Simulation summary

## cubic Mo (molybdenum) [Im3̄m], single vacancy
r2SCAN + defect scattering theory results
residual resistivity per atomic percent in the dilute limit: 5.91 μΩ cm per at.%

## clean W(110), reaction Hf(NEtMe)4 → Hf(NEtMe)3* + NEtMe* (Hf(NEtMe)4 = tetrakis(ethylmethylamido)hafnium) at a full inhibitor layer of butylphosphonic acid (bound by BuPO3H2 → PC4H10O3* + ½ H2; 5.4 per nm²), 1.48 nm² cell
rev-vdW-DF2//r2SCAN+rVV10 results
remark: not checked against measurements; a surface atom is drawn up, over an unknown barrier; its electronic state is in doubt; the inhibitors move aside, over an unknown barrier; the top may be a constrained point on the way into the layer
ΔE‡ relative to the separated reactants: 9.13 eV
change in transition-state energy due to the inhibitor (inhibited − uninhibited, most favorable site on each): 11.83 eV

## electron-impact cracking of Rh(PF₃)₄ gas to Rh(PF₃)₃⁺ + PF₃ + 2e⁻
r2SCAN-D4//ωB97X-D3(BJ) results
remark: not checked against measurements
thermodynamic threshold (T = 0 K): 8.83 eV

## the reaction Si3H8* → SiH3SiH2SiH2* + H* on Si-terminated C54-TiSi2(111) precovered with 8.8 Si per nm², 1.36 nm² cell
rev-vdW-DF2 results
Si-H separation at the saddle point for the dissociating bond: 1.75 Å
absolute value of the transition-state imaginary frequency, frozen slab: 350 cm⁻¹
net charge on the adsorbate at the saddle point (Bader partitioning): -0.23 e
change in forward activation energy on including zero-point energy: -0.09 eV

## Pca2_1 HfO₂ (111) slab in vacuum (5 cation layers), polar axis c, with 1 HF taken up on each face per 45 Å² cell
r2SCAN+rVV10 results
remark: not checked against measurements
cation Bader charge averaged over cation layer 1 (layer 1 at the positive polar face): 2.66 e
cation Bader charge averaged over cation layer 2 (layer 1 at the positive polar face): 2.67 e
cation Bader charge averaged over cation layer 3 (layer 1 at the positive polar face): 2.66 e
cation Bader charge averaged over cation layer 4 (layer 1 at the positive polar face): 2.67 e
cation Bader charge averaged over cation layer 5 (layer 1 at the positive polar face): 2.66 e

## clean Ir(111), C atom (bonded to 3 H and N; one of 3 alike) of intact adsorbed NMe3, coverage 0.98 per nm²
PBEsol ΔSCF on r2SCAN+rVV10 geometries results
remark: its lab check passed, but had no case like this
C 1s BE (vs. EF, one-point calibration to experiment): 285.17 eV

## gas-phase reaction CoCp(chd) + NH3 → Co(NH2)(chd) + CpH, chd: 1,3-cyclohexadiene
transition-state theory on ωB97M-V//PBE0-D3(BJ) results
remark: not checked against measurements; spin-contaminated; the products need a change of spin; the barrier from the reactants' complex may be much higher
log10 of the pseudo-first-order rate constant in s⁻¹ at 100 Pa of co-reactant and 200 °C: -19.1
log10 of the pseudo-first-order rate constant in s⁻¹ at 100 Pa of co-reactant and 300 °C: -15.3
log10 of the pseudo-first-order rate constant in s⁻¹ at 100 Pa of co-reactant and 400 °C: -12.6

## tetragonal MoSi₂ (molybdenum disilicide) [I4/mmm], substrate-free layer, 0.78 nm thick, parallel to the (001) plane, 6 atomic layers, both faces Si-terminated and cut 1.29 Å above the next Mo layer, with 9.7 Cl atoms/nm² adsorbed in an ordered layer on the top face, 300 K, current along [110]
r²SCAN results
remark: not checked against measurements; the adsorbed atoms are so close that they probably repel and overlap
G_ball/W: 5.15 G₀/nm
ballistic conductance per unit area: 0.511 ×10¹⁵ S/m²
specific ballistic conductance (G/A) divided by its bulk value: 4.54
electrical conductivity normalized to the bulk value for the same constant relaxation time: 3.19

## Si₂H₆-adsorbed α-quartz SiO₂ (0001) surface, 9.7 geminal silanol groups/nm², coverage 0.70 per nm², intact
HSE06-D3//r2SCAN+rVV10 results
remark: the same calculation in r2SCAN+rVV10 missed its lab check
E_ads (negative for stable adsorption): -0.36 eV

## 180° (110) wall between ferroelectric domains of Pca21 orthorhombic Hf₀.₇₅Zr₀.₂₅O₂, a twin that exchanges a and b, by the operation (b,a,-c), cations ordered with one Zr in each 12-atom cell
r2SCAN+rVV10 results
remark: not checked against measurements
wall energy: 545.8 mJ/m²
areal energy barrier for the whole domain wall to move by one step, oxygen not leaving its cation tetrahedron: 86.3 mJ/m²
threshold electric field for barrierless motion of the entire domain wall at 0 K (O stays in its cation tetrahedron): 7.6 MV/cm
ΔP across the domain wall with O confined to its cation tetrahedron: 108.0 μC/cm²
wall-normal expansion: 5 pm

## HBr on substrate-free graphene, coverage 0.77 per nm², intact
r2SCAN+rVV10 results
adsorbate net charge from Bader analysis: -0.01 e
change in surface work function due to the adsorbate: 0.26 eV

## silicon-doped ZrO₂ in the polar Pca2_1 phase, Si on 6.25% of cation sites, (111) film at 0% biaxial strain, one quasi-random Zr30Si2O64 cell, uniform polarization reversal with the polar and spacer layers swapping roles
r2SCAN+rVV10 results
remark: this method missed its lab check; real films switch at far lower fields
forward-switching intrinsic Ec, from the steepest gradient of the energy–polarization path: 13.3 MV/cm
intrinsic Ec from the steepest slope of the path (backward): 13.2 MV/cm

## a-Si:H with 10 at.% H (H₁₂Si₁₀₈ model), reaction Si-Si + NH3 → Si-NH2 + H-Si of one molecule with one Si-Si bond, at one 2.37 Å bond picked as typical, with the attacked Si bonded to 4 Si, and the leaving Si to 4 Si at angles of 90°, 96° and 116° to the bond
r2SCAN+rVV10 results
remark: a learned potential made the glass; some cells of the glass have a lower form; the highest of 2 saddles
ΔZPE‡ relative to the separated gas molecule and glass host: 0.12 eV

## gas-phase ligand exchange between MoOF₄ and SiH₂Cl₂ to form MoOClF₃ and SiH₂ClF
PW6B95-D3(BJ)//ωB97X-D3(BJ) results
remark: not checked against measurements
enthalpic barrier at 298 K from infinitely separated reactants along the singlet reaction path: 44.7 kJ mol⁻¹

## cubic TiN (titanium nitride) [Fm3̄m], isolated [111] wire in vacuum, 0.63 nm in diameter,, 24 atoms per repeat, as Ti12N12, 300 K, current along the wire
RPBE on rescaled r2SCAN geometries results
remark: not checked against measurements
ballistic conductance at E − EF = -0.2 eV: 2.34 G₀
ballistic conductance at E − EF = -0.1 eV: 3.12 G₀
ballistic conductance at E − EF = +0.1 eV: 2.22 G₀
ballistic conductance at E − EF = +0.2 eV: 1.90 G₀

## the reaction CHNH2* → CNH2* + H* on Ru(10-11)
rev-vdW-DF2 results
remark: this method missed its lab check
ETS − EIS, with the adsorbed reactant as initial state: 0.40 eV

## aqueous cleavage of the Si-N bond of Si(SiH3)(NH2)2-NHSiH3 (a cluster model of silicon-rich nitride) by water (helped by H3PO4), 3 further explicit waters, etchant at 1 mol/L, associative path
ωB97M-V/C-PCM//B3LYP-D4 results
remark: this method missed its lab check; in ωB97M-V/SMD it lies below a neighboring minimum, so is no barrier from that side
ΔG‡ of TS4 (H transfer) measured from the separated reactants at 25 °C: -9.7 kJ mol⁻¹

## the reaction cyclo[CCCCHCH]* → CCHCHCC* on Al-terminated RuAl(100)
harmonic transition-state theory on optB88-vdW//rev-vdW-DF2 results
remark: the same calculation in rev-vdW-DF2 missed its lab check on barriers
log10(kf/s⁻¹) at 200 °C: -3.3
log10(kf/s⁻¹) at 300 °C: -0.4
log10(kf/s⁻¹) at 400 °C: 1.7
log10 kr (s⁻¹) for the reverse reaction at 300 °C: 3.9

## neutral Xe atom interacting with a neutral W atom in vacuum, lowest electronic state found, relative to the separate atoms
scalar-relativistic Hartree-Fock results
remark: not checked against measurements
interaction energy at a separation of 0.9 Å: 509.0 eV
interaction energy at a separation of 1 Å: 331.0 eV
interaction energy at a separation of 1.1 Å: 219.8 eV

## a 4-atom Mo cluster on bare NiAl(110), lowest heaped or upright form
r2SCAN+rVV10 results
smallest Mo-Mo separation within the cluster: 2.11 Å
shortest interatomic distance to Ni in the surface: 2.49 Å
Q_Bader of the cluster: -0.02 e
ms of the cluster (Hirshfeld, net): 0.5 μB
binding energy of the cluster to the surface, relative to the free cluster in the same frozen geometry (positive if bound): 8.29 eV

## added oxygen atom in amorphous Ru₇₀Ta₃₀, in one cell, at the highest saddle of the easiest endless path, with nearby atoms Ru 1.99, Ru 2.03, Ru 2.04, Ta 2.16, Ta 2.65 Å away, without zero-point energy
RPBE on rescaled r2SCAN geometries results
remark: not checked against measurements; a most stable site has a host atom moved to another place, and a lower one may have been missed; for H in metallic glasses such barriers are mostly above the measured ones; a learned potential made the glass
diffusion energy barrier: 2.05 eV

## low-density non-crystalline InGaZnO₄ (mass density 5.53 g/cm³), O atom (bonded to 2 In and 2 Ga; 2.75 Å from the defect) at an O vacancy holding one H (charge -1; as H on metal; the missing O was bonded to 1 In and 2 Ga; nearest metals Ga at 1.6 Å, In at 2.1 Å, Ga at 2.5 Å, Zn at 3.4 Å and In at 3.5 Å)
LAK on r2SCAN geometries results
remark: such values missed their lab check; a learned potential made the glass; metals trap two of the electrons, and in HSE06 such forms are almost never as stable as charge +1; includes a lasting rearrangement of the glass
C_Q(¹⁷O): 2.08 MHz

## gas-phase reaction Al(CH2Ph)Cl2 → AlCl2 + CH2Ph
PBE0-D3(BJ) results
Al-C bond length to the leaving ligand in the reactant: 1.941 Å
cumulative Wiberg-Mayer bond order of the leaving ligand to the remaining fragment: 0.77
relaxed force constant (1/compliance constant) of the scissile bond: 235 N/m
Σq_Bader over the atoms of the leaving ligand, reactant state: -0.70 e
De to unrelaxed fragments: 336 kJ mol⁻¹

## SiO₂ with incorporated nitrogen on Si(001), Si dangling bond (backed by three Si, a model of the Pb1 centre) near the interface, 0.6 Å into the Si from interface 2
HSE results
remark: one site in one model; one charge is only metastable; this method failed its lab check
vertical CTL (+1 → 0) referenced to the Si VBM: 0.23 eV
Franck-Condon relaxation energy in charge state 0 after the vertical transition from +1: 0.35 eV
ΔQ (+1/0): 2.8 amu^½ Å